[rev-vdW-DF2] O/Ru(0001) penetration TS, the weakest-bound atom of a 10.5 O atoms/nm² adlayer (6 per cell), others kept on the surface, between its most stable site within 2.15 Å below the surface and that 2.15–4.3 Å deep: O height above the topmost atoms of the clean surface = -2.88 Å, O–Ru nearest-neighbour distance = 1.88 Å, d(O–O) to the nearest other atom of the adlayer = 4.57 Å, partial charge on O from Bader analysis = -0.94 e
[rev-vdW-DF2] As in place of one Si atom 5.6 Å below the Si-terminated ZrSi2(021) surface, axes c < a < b: As height above the topmost atoms of the clean surface = -5.57 Å, off-site displacement of As = 0.03 Å, As–Si nearest-neighbour distance = 2.50 Å, As–Zr nearest-neighbour distance = 2.72 Å, partial charge on As from Bader analysis = -1.08 e, largest atomic displacement in the host lattice = 0.31 Å
[DLPNO-CCSD(T)/CBS//B3LYP-D4 plus ωB97M-V/SMD solvation] reaction H₂O₂ + Si(OSiH₃)₃(NHSiH₃) → SiH₃(NH₂) + Si(OOH)(OSiH₃)₃ in aqueous solution, undissociated species, c = 1 mol/L, pure H2O as implicit solvent only (remark: checked against only a few measurements): ΔG of reaction (25 °C) = -11.1 kJ mol⁻¹
[r²SCAN+rVV10] vitreous InGaZnO₄, reaction In-O + H2 → In-H + H-O of one molecule with one In-O bond, at one 2.2 Å bond picked for a low transition state, with the attacked In bonded to 5 O, and the leaving O to 2 Zn and 2 In at angles of 103°, 104° and 105° to the bond, at the transition state (remark: a learned potential made the glass; other bonds change too; reducing the cations instead may be far more favourable): In–O distance (attacked atom to leaving atom) = 3.81 Å, In···H separation of the attacked centre and the guest molecule's attacking atom = 2.03 Å, interatomic distance between the reacting molecule's attacking H and the migrating H = 0.80 Å, O(leaving)–H(transferred) distance = 1.62 Å
[rev-vdW-DF2//r²SCAN+rVV10] LaCl₃ (10-10), reaction La* + 3 Cl* + CH3SH(g) → La vacancy + LaCl2(SCH3)(g) + HCl(g) at a top La atom (originally bonded to 8 Cl), cell area 1.96 nm² (remark: r2SCAN+rVV10 missed its lab check on which materials etch): overall reaction energy, normalized per atom removed = 5.34 eV
[LDA on r²SCAN+rVV10 geometries] slab model of the monoclinic ZrO₂ (-111) surface (P21/c, free-standing, 6 cation layers), 2 H₂O per face per 44 Å² cell, 2 La_Zr and 1 O vacancy, dopants in the central layers (remark: not checked against measurements): reaction energy for La doping that consumes hexagonal La₂O₃ and yields monoclinic ZrO₂ = 0.716 eV per La
[DFT-PBEsol] β-Si3N4(0001) with 6.0 NH2 and 6.0 NH per nm², band of the bend of NH bonded to two Si (the higher in wavenumber of 2 such; one mode per cell) at the reacting site before the step N-H* + N-Hf(NH2)3* → (N)2Hf(NH2)2* + NH3 (earlier: HfCl4 binds at N-H and loses Cl as HCl, then NH3 replaces the grafted group's Cl with NH2, releasing HCl (three times)), 1.5 nm² cell (remark: not checked against measurements): absolute IR intensity A per cell (E-field perpendicular to the surface) = 0.1 km/mol
[harmonic transition-state theory on RPBE//rev-vdW-DF2] reaction MoO₂Cl₂* → MoO₂Cl* + Cl* on Si-terminated tetragonal MoSi₂(112) precovered with 6.5 CH₃ per nm², A = 1.24 nm² (remark: the surface itself rearranges; the layer rearranges into a higher form than its reference, and a lower one may exist; it may split as it lands; the layer has a lower arrangement that the search missed; may include a further rebuilding of the surface; may be too fast, as any rise to the separated fragments isn't counted): decadic logarithm of the forward rate coefficient in s⁻¹ at 200 °C = 11.3, decadic logarithm of the forward rate coefficient in s⁻¹ at 300 °C = 11.6, decadic logarithm of the forward rate coefficient in s⁻¹ at 400 °C = 11.8
[BEEF-vdW on rev-vdW-DF2 geometries] bare α-Al2O3(1-102), ordered monolayer of the amine C12H27N (R-NH2 → RNH2*, R = dodecyl) (remark: this kind of calculation missed its lab check): optimal packing density in terms of energy per molecule, comparing 2.74 and 4.11 = 2.74 molecules/nm²
[DFT-r2SCAN] sinoite (disilicon dinitride oxide), P–Al defect pair (P_Si–Al_Si), charge 0, C1 symmetry, atom: the defect's P, with 1 O and 3 N as neighbours: largest eigenvalue of the on-site force-constant matrix (all other atoms held fixed) = 63.6 eV/Å², on-site IFC (intermediate axis, other atoms fixed) = 48.0 eV/Å², minimum principal value of the onsite force-constant tensor Φii (all other atoms clamped) = 46.9 eV/Å²
[DD-PBE0 on HSE06 geometries] germanium-I, C at an interstitial site, spin-1/2 center in the +1 charge state, approximate point group C2v, lattice fixed to experiment: total spin population on the C atoms = 0.59 electrons, total spin population on the Ge atoms = 0.41 electrons
[LAK on r²SCAN geometries] amorphous Ga-Zn-O with Ga:Zn = 5:1, Ga atom (bonded to 4 O at 1.84 to 1.88 Å) (the higher in coupling of 2 such), defect-free, melt-quenched sample 3 (remark: such values missed their lab check; a learned potential made the glass): ⁷¹Ga NMR quadrupolar coupling parameter C_Q = 24.5 MHz